Calculated properties

| crystal | symmetry | case | method | remark | result |
|---|---|---|---|---|---|
| rhombohedral BaCu3S3 | R-3, rhombohedral | Cl substituting for S, 1 out of 12 | r2SCAN | doubtful: the average over energy may be far from the value at the Fermi level itself, and can even change the other way | density of states within about 0.4 eV of the Fermi level 0.501 states/eV per atom |
| orthorhombic SrMg4Ga2 | Cmmm, orthorhombic | neutral B interstitial, cell size N_atoms = 42 | PBEsol | - | density of states within about 0.4 eV of the Fermi level 0.404 states/eV per atom |
| rhombohedral LaPd4ZnAl2 | R-3m, rhombohedral | Ga substituting for Zn, 1 out of 4 | PBEsol | - | density of states within about 0.4 eV of the Fermi level 0.465 states/eV per atom |
| tetragonal ScRh2CoC | P4/mmm, tetragonal | Ir substituting for Rh, 1 out of 12 | r2SCAN+SOC | - | density of states within about 0.4 eV of the Fermi level 0.398 states/eV per atom |
| triclinic Ba5Bi2P | P-1, triclinic | neutral Ba vacancy (13-fold site), cell size N_atoms = 32 | r2SCAN | - | density of states within about 0.4 eV of the Fermi level 0.375 states/eV per atom |
| hexagonal Mg15Si | P-6m2, hexagonal | - | LDA | - | density of states within about 0.4 eV of the Fermi level 0.402 states/eV per atom |
| tetragonal V8N | P4_2/mnm, tetragonal | - | GAM | - | density of states within about 0.4 eV of the Fermi level 1.106 states/eV per atom |
| monoclinic CuMnBr6 | C2/m, monoclinic | - | r2SCAN+rVV10 | - | density of states within about 0.4 eV of the Fermi level 0.367 states/eV per atom; spin polarisation near the Fermi level -0.88 %; largest spin moment on one atom 3.188 μB |
| tetragonal Zr2PbO2 | I4/mmm, tetragonal | Hf substituting for Zr, 25% Hf doping | PBEsol | - | density of states within about 0.4 eV of the Fermi level 0.448 states/eV per atom |
| orthorhombic La5Ru2Zn | Fmmm, orthorhombic | Ba substituting for La (3-fold site), 1 out of 20 | MS-PBEl | - | density of states within about 0.4 eV of the Fermi level 0.892 states/eV per atom |
| tetragonal FeAlGe | P4_2/mmc, tetragonal | Ni substituting for Fe, 1 out of 8 | HISS | - | density of states within about 0.4 eV of the Fermi level 0.345 states/eV per atom |
| tetragonal Nb4N5 | I4/m, tetragonal | Na substituting for Nb, 6.25% Na doping | PBEsol | - | density of states within about 0.4 eV of the Fermi level 0.217 states/eV per atom |